DFT results

At the r²SCAN level, AgLiNaP (F$\bar{4}$3m) shows a direction-averaged hole mass m$_{h}$ (harmonic mean) of 0.128 m_e.

At the PBEsol level, Al$_{2}$In$_{4}$NP$_{5}$ (Pm) (remark: without LO-TO splitting) shows a highest optical phonon frequency at Γ of 493 cm-1.

At the HSE06 level, Mo$_{9}$V$_{2}$Ti (Immm) shows a theoretical bandgap of 0.0 eV.

According to PBEsol, Ga$_{3}$La$_{2}$Ca (P4/mmm) (uniaxial strain ε = +2.4% along [001]) (remark: without LO-TO splitting) has a highest optical phonon frequency at Γ of 175 cm-1.

At the r2SCAN+D3(BJ) level, SrCdCu4O6 (Pmm2) (+1.2% biaxial strain in the (001) plane) shows a volume per atom of 12 A^3/atom.

According to PBEsol, ordered Ga$_{0.5}$Al$_{0.5}$P$_{0.25}$Sb$_{0.75}$ (R3m) has a θ$_{D}$ from the mean sound velocity of 287.2 K.

At the HSE06 level, AlAg (P4mm) shows a theoretical bandgap of 0.0 eV.

According to r²SCAN, CdBaSe$_{2}$ (P6$_{3}$/mmc) (remark: without LO-TO splitting) has a highest optical phonon frequency at Γ of 181 cm-1.

According to r²SCAN, Zn2SeS (P-4m2) (2 + 2 superlattice) has a volume per atom of 21 A^3/atom.

At the MACE-MPA-0 (machine-learned potential) level, Sn$_{2}$Au$_{2}$La (I4/mmm) shows a frequency of the lowest Γ-point optical mode (negative values denote imaginary frequencies) of -43.21 cm-1.

According to DD-RSH-CAM, ordered Sn$_{0.5}$Si$_{0.5}$O$_{2}$ (I$\bar{4}$) (at 7.5 gigapascals) has a theoretical bandgap of 6.5 eV.

At the r²SCAN level, Ga3PAs2 (I-4m2) (+1.2% biaxial strain in the (001) plane) shows a cell length a of 4.005 angstrom, a c of 16.59 angstrom, a volumetric mass density of 4.868 g/cm^3, an average nearest-neighbor distance of 2.424 angstrom, a minimum first-shell coordination distance d$_{min}$ of Ga of 2.398 angstrom and a largest Ga–ligand distance in the first coordination shell of 2.452 angstrom.